{"formula": "hydroxylated monoclinic ZrO2(-111), with 4.5 bridging OH per nm², carrying the product of Mo(PhEt)2 → Mo(PhEt)* + PhEt", "case": "reaction Mo(PhEt)* + H2 → Mo(H2)* + PhEt (with the co-reactant's H-H bond parted), surface cell area 1.33 nm²", "xc": "optB88-vdW//r2SCAN+rVV10", "remark": "not checked against measurements; the precursor's own reaction is doubtful", "net reaction energy with reactants and products at infinite separation [eV]": 1.85, "overall reaction energy, separated reactants to separated products (annealed surface) [eV]": 1.75}
{"formula": "bare W(110)", "case": "reaction C3H9Si* → CH3* + C2H6Si* at a full inhibitor layer of chlorotrimethylsilane (bound by SiMe3Cl → SiC3H9* + Cl*; 2.0 per nm²), 1.48 nm² cell", "xc": "r2SCAN+rVV10", "remark": "this method missed its lab check on layers' densities and losses", "activation barrier [eV]": 0.70}
{"formula": "bare Ru(0001) surface", "case": "RuO4 adsorbed on a full inhibitor layer of HCOOH (bound by HCOOH → CHO2* + ½ H2; 7.6 per nm²), surface cell area 1.57 nm²", "xc": "transition-state theory on r2SCAN+rVV10", "remark": "not checked against measurements; with estimated vibrations", "log10(A_des / s⁻¹) for molecular desorption at 250 °C": 17.7}
{"formula": "SiO2 (amorphous, dried, strained exposed Si, 1.4 free OH/nm²)", "case": "reaction Ru(tmm)(CO)3 → Ru(tmm)(CO)2* + CO (Ru(tmm)(CO)3 = tricarbonyl(trimethylenemethane)ruthenium) at a full inhibitor layer of butanethiol (bound by BuSH → C4H9S* + H*; 0.7 per nm²), surface cell area 1.45 nm²", "xc": "optB88-vdW//r2SCAN+rVV10", "remark": "not checked against measurements; one patch of a glass that a learned potential made; the slab has a lower form", "energy of the adsorbed products relative to the separated reactants [eV]": 0.62, "net reaction energy with reactants and products at infinite separation [eV]": 0.90}
{"formula": "bare Mo(110) surface", "case": "reaction MoCl5 → MoCl4* + Cl* at a full inhibitor layer of benzoic acid (bound by PhCOOH → C7H5O2* + ½ H2; 2.0 per nm²), surface cell area 1.54 nm²", "xc": "r2SCAN+rVV10", "remark": "not checked against measurements", "energy of the adsorbed products relative to the separated reactants [eV]": -1.92}
{"formula": "hydroxylated monoclinic HfO2(-111), with 2.3 terminal OH and 2.3 bridging OH per nm²", "case": "reaction MoOCl4 → MoOCl3* + Cl*, 1.31 nm² cell", "xc": "rev-vdW-DF2//r2SCAN+rVV10", "remark": "r2SCAN+rVV10 missed its lab check on barriers; a higher saddle may lie on the way; a lower path may exist; other bonds change too", "ETS − E(separated reactants) [eV]": -1.64}
{"formula": "bare Ru(0001) versus hydroxylated wurtzite ZnO(0001), with 5.6 bridging OH per nm²", "case": "initial uptake of bis(ethylcyclopentadienyl)ruthenium with no inhibitor, precursor at 10 Pa", "xc": "transition-state theory on r2SCAN+rVV10 (no better than guessing on published processes)", "remark": "this method missed its lab check on sticking probabilities; first steps on ideal surfaces, not a film's selectivity; this approach missed its lab check on selectivity; uptake on Ru(0001) may be too high; uptake on ZnO may be too high", "log10 uptake rate on Ru(0001) minus log10 uptake rate on ZnO at 150 °C": 10.4}
{"formula": "bare Mo(110) versus β-Si3N4(0001) with 6.0 OH and 6.0 NH per nm²", "case": "initial uptake of bis(ethylbenzene)molybdenum with no inhibitor, precursor at 10 Pa", "xc": "transition-state theory on r2SCAN+rVV10 (no better than guessing on published processes)", "remark": "this method missed its lab check on sticking probabilities; first steps on ideal surfaces, not a film's selectivity; the limits are for a further step that takes 1 s or no time; the slab has a lower form; this approach missed its lab check on selectivity; uptake on Mo(110) may be too high; uptake on hydroxylated Si3N4 may be too low", "lower end of the estimated range of log10 of the Mo(110) versus hydroxylated Si3N4 uptake-rate ratio at 150 °C": 14.0, "lower end of the estimated range of log10 of the Mo(110) versus hydroxylated Si3N4 uptake-rate ratio at 250 °C": 12.3, "lower end of the estimated range of log10 of the Mo(110) versus hydroxylated Si3N4 uptake-rate ratio at 350 °C": 11.2, "upper-bound estimate of the decadic logarithm of the uptake-rate ratio of Mo(110) to hydroxylated Si3N4 at 150 °C": 16.5, "upper-bound estimate of the decadic logarithm of the uptake-rate ratio of Mo(110) to hydroxylated Si3N4 at 250 °C": 17.0, "upper-bound estimate of the decadic logarithm of the uptake-rate ratio of Mo(110) to hydroxylated Si3N4 at 350 °C": 16.5}
{"formula": "amorphous MoO3 slab with a surface OH density of 4.1 per nm², modeling the native oxide on molybdenum", "case": "(2,4-dimethylpentadienyl)(ethylcyclopentadienyl)ruthenium adsorbed, surface cell area 1.46 nm²", "xc": "transition-state theory on HSE06-D3(BJ)//r2SCAN+rVV10", "remark": "not checked against measurements; an electron probably moves on adsorption; its electronic state is in doubt; one patch of a glass that a learned potential made; the adsorbed molecule is an ion", "Arrhenius activation energy Ea,des for desorption of the intact molecule, T = 250 °C [eV]": 1.85, "log10 k_des (k_des in s⁻¹) for desorption of the intact molecule at 150 °C": -4.6, "log10 k_des (k_des in s⁻¹) for desorption of the intact molecule at 250 °C": -0.3, "log10 k_des (k_des in s⁻¹) for desorption of the intact molecule at 350 °C": 2.5, "log10 k_des (k_des in s⁻¹) for desorption of the intact molecule at 450 °C": 4.5}
{"formula": "bare cubic TaN(100), distorted", "case": "reaction HfCl4 → HfCl3* + Cl* at a full inhibitor layer of 3-hexyne (bound by hexyne → C6H9* + ½ H2; 3.2 per nm²), 1.54 nm² cell", "xc": "r2SCAN+rVV10", "remark": "not checked against measurements; from a constrained structure, not a true saddle; the ideal slab's distortion is peculiar to this cell; the inhibitors move aside, over an unknown barrier", "ETS − E(separated reactants) [eV]": 0.84, "activation barrier from the adsorbed state [eV]": 1.34}
{"formula": "W(110)(2×1)-O with O at θ = 0.5 in threefold hollows compared to a-SiO2 with 4.1 OH per nm²", "case": "initial uptake of MoOCl4 with no inhibitor, precursor supplied at 10 Pa", "xc": "transition-state theory on rev-vdW-DF2//r2SCAN+rVV10 (no better than guessing on published processes)", "remark": "this method missed its lab check on sticking probabilities; first steps on ideal surfaces, not a film's selectivity; one patch of a glass that a learned potential made; the slab has a lower form; this approach missed its lab check on selectivity; uptake on O-covered W may be too high", "uptake-rate ratio, O-covered W over SiO2, as log10, at 250 °C": 2.3, "uptake-rate ratio, O-covered W over SiO2, as log10, at 400 °C": 2.9, "uptake-rate ratio, O-covered W over SiO2, as log10, at 550 °C": 3.2}
{"formula": "hydroxylated rutile SnO2(110), with 4.7 terminal OH and 4.7 bridging OH per nm²", "case": "reaction O-H* + HfCp(NMe2)3 → O-Hf(NMe2)3* + CpH (with further changes of bonds; HfCp(NMe2)3 = (cyclopentadienyl)tris(dimethylamido)hafnium), 1.29 nm² cell, gas at 10 Pa", "xc": "transition-state theory on HSE06-D3(BJ)//r2SCAN+rVV10", "remark": "r2SCAN+rVV10 missed its lab check on sticking probabilities; a higher saddle may lie on the way; a lower path may exist; an electron probably moves on adsorption; sensitive to the slab's thickness; with estimated vibrations", "log10 of the surface reaction rate constant relative to the adsorbed state, k in s⁻¹, T = 250 °C": 0.6}
{"formula": "(110)-oriented silicon terminated with one hydrogen per topmost surface atom", "case": "MoOCl4 adsorbed, surface cell area 1.25 nm²", "xc": "r2SCAN+rVV10", "remark": "an electron probably moves on adsorption", "nearest-neighbor distance from the molecule's Mo to surface H [Å]": 2.85}
{"formula": "2×1 reconstruction of Ge(100) saturated with one H per dimer atom, compared against amorphous SiO2 carrying 4.1 OH per nm²", "case": "initial uptake of B2H6 with no inhibitor, precursor supplied at 10 Pa", "xc": "transition-state theory on rev-vdW-DF2//r2SCAN+rVV10 (no better than guessing on published processes)", "remark": "this method missed its lab check on sticking probabilities; first steps on ideal surfaces, not a film's selectivity; one patch of a glass that a learned potential made; the slab has a lower form; this approach missed its lab check on selectivity; uptake on H-terminated Ge is rough", "log₁₀[r_uptake(H-terminated Ge)/r_uptake(SiO2)] at 400 °C": -3.0, "log₁₀[r_uptake(H-terminated Ge)/r_uptake(SiO2)] at 500 °C": -2.5, "log₁₀[r_uptake(H-terminated Ge)/r_uptake(SiO2)] at 600 °C": -2.1}
{"formula": "bare Co(0001)", "case": "reaction Ru(EtCp)2 → Ru(EtCp)* + EtCp* (Ru(EtCp)2 = bis(ethylcyclopentadienyl)ruthenium) at a full inhibitor layer of trimethoxy(propyl)silane (bound by Si(nPr)(OMe)3 → SiC6H15O3* + ½ H2; 1.4 per nm²), 1.47 nm² cell", "xc": "r2SCAN+rVV10", "remark": "not checked against measurements; from a constrained structure, not a true saddle", "ETS − E(separated reactants) [eV]": 0.14, "activation barrier from the adsorbed state [eV]": 1.07, "transition-state energy difference between the inhibited and uninhibited surfaces (inhibited − uninhibited, each at its best site) [eV]": 0.75}
{"formula": "bare Cu(111) surface", "case": "reaction Si(NCO)4 → Si(NCO)3* + NCO* at a full inhibitor layer of aniline (bound by aniline → C6H6N* + ½ H2; 5.4 per nm²), less one molecule per cell,, surface cell area 1.48 nm²", "xc": "r2SCAN+rVV10", "remark": "a surface atom is drawn up, over an unknown barrier; an unconfirmed saddle", "QTAIM charge of the reacting Cu atom at the transition state [e]": 0.44, "QTAIM charge of the reacting Si atom at the transition state [e]": 3.09, "QTAIM charge of the reacting N atom at the transition state [e]": -1.44}
{"formula": "amorphous WO3 with an OH density of 4.1 nm⁻², as a model of native W oxide", "case": "reaction C6H11* + H2O → C6H12O + H* at a full inhibitor layer of 3-hexyne (bound by hexyne + H* → C6H11*; 2.7 per nm²), surface cell area 1.46 nm²", "xc": "ωB97M-V//r2SCAN+rVV10", "remark": "r2SCAN+rVV10 missed its lab check on layers' densities and losses; an approximate top, which may be no true saddle; one patch of a glass that a learned potential made", "ETS − E(separated reactants) [eV]": 2.00}
{"formula": "OH-passivated 4H-SiC(0001) (one Si–OH bond per topmost Si)", "case": "reaction Mo(PhEt)2 → Mo(PhEt)* + PhEt (Mo(PhEt)2 = bis(ethylbenzene)molybdenum), surface cell area 0.98 nm²", "xc": "rev-vdW-DF2//r2SCAN+rVV10", "remark": "r2SCAN+rVV10 missed its lab check on barriers; a lower path may exist; crowded by its periodic images; on the hexagonally stacked one of this polytype's two terraces; the path was followed in a higher electronic state; the saddle covers only part of the step; the saddle may be that of another motion", "ETS − E(separated reactants) [eV]": 1.55}
{"formula": "bare TiN(100)", "case": "TiBr4 adsorbed on a full inhibitor layer of butanethiol (bound by BuSH → C4H9S* + ½ H2; 5.6 per nm²), less one molecule per cell,, 1.78 nm² cell", "xc": "optB88-vdW//r2SCAN+rVV10", "remark": "not checked against measurements; the reference layer relaxed to a lower form", "molecular adsorption energy (negative if bound) [eV]": -0.61}
{"formula": "bare TiC(100)", "case": "reaction [C4H9S]* + Hf(NMe2)4 → NMe2* + [C4H9S]Hf(NMe2)3 (Hf(NMe2)4 = tetrakis(dimethylamido)hafnium) at a full inhibitor layer of butanethiol (bound by BuSH → C4H9S* + H*; 2.5 per nm²), 1.21 nm² cell, gas at 10 Pa", "xc": "transition-state theory on optB88-vdW//r2SCAN+rVV10", "remark": "not checked against measurements; from a constrained structure, not a true saddle; the separated products may be too high; the true top may be higher; with estimated vibrations", "log10 of net reaction events per site per second at 150 °C, disregarding competing reactions": -6.6, "log10 of net reaction events per site per second at 250 °C, disregarding competing reactions": -6.4, "log10 of net reaction events per site per second at 350 °C, disregarding competing reactions": -6.3}
{"formula": "wurtzite CoO(0001) with 5.7 bridging OH per nm² (a model of cobalt's native oxide)", "case": "tricarbonyl(trimethylenemethane)ruthenium adsorbed on a full inhibitor layer of 3-hexyne (bound by hexyne + H* → C6H11*; 2.8 per nm²), less one molecule per cell,, 1.40 nm² cell", "xc": "transition-state theory on optB88-vdW//r2SCAN+rVV10", "remark": "not checked against measurements; this method nearly closes the oxide's gap; with estimated vibrations", "Arrhenius activation energy Ea,des for desorption of the intact molecule, T = 250 °C [eV]": 0.69, "log10 k_des (k_des in s⁻¹) for desorption of the intact molecule at 150 °C": 9.3, "log10 k_des (k_des in s⁻¹) for desorption of the intact molecule at 250 °C": 10.9, "log10 k_des (k_des in s⁻¹) for desorption of the intact molecule at 350 °C": 12.0}
{"formula": "non-crystalline Al2O3 with 7.2 surface OH groups per square nanometer", "case": "reaction C8H11O3Si* + H2 → C8H12O3Si + H* at a full inhibitor layer of trimethoxy(phenyl)silane (bound by SiPh(OMe)3 + H* → SiC8H11O2* + CH4O; 1.8 per nm²), surface cell area 1.11 nm²", "xc": "ωB97M-V//r2SCAN+rVV10", "remark": "r2SCAN+rVV10 missed its lab check on layers' densities and losses; crowded by its periodic images; one patch of a glass that a learned potential made; the slab has a lower form", "activation barrier from the adsorbed state [eV]": 1.96, "ETS − E(separated reactants) [eV]": 1.84}
{"formula": "amorphous TiO2 with 4.1 OH per nm², carrying the product of O-H* + Ru(chd)(CO)3 → O-Ru(CO)3(chd·H)*", "case": "H2 adsorbed, surface cell area 1.46 nm²", "xc": "r2SCAN+rVV10", "remark": "one patch of a glass that a learned potential made", "nearest-neighbor distance from the molecule's H to surface Ti [Å]": 2.57, "net QTAIM (Bader) charge of the adsorbed species [e]": 0.01}
{"formula": "amorphous Si3N4, surface groups: 4.3 NH2/nm² + 4.3 NH/nm²", "case": "reaction N-[C6H12BO2]* + Ru(EtCp)2 → N-Ru(EtCp)* + [C6H12BO2]EtCp (Ru(EtCp)2 = bis(ethylcyclopentadienyl)ruthenium) at a full inhibitor layer of pinacolborane (bound by HBpin + H* → BC6H12O2* + H2; 1.7 per nm²), less one molecule per cell,, A = 1.16 nm², P = 10 Pa", "xc": "transition-state theory on r2SCAN+rVV10", "remark": "not checked against measurements; from a constrained structure, not a true saddle; its edge-sharing tetrahedra may be unusually reactive; one patch of a glass that a learned potential made; the final products' energy is unknown; the slab has a lower form; with estimated vibrations", "log10 of net reaction events per site per second at 150 °C, disregarding competing reactions": -61.9, "log10 of net reaction events per site per second at 250 °C, disregarding competing reactions": -50.3, "log10 of net reaction events per site per second at 350 °C, disregarding competing reactions": -42.5}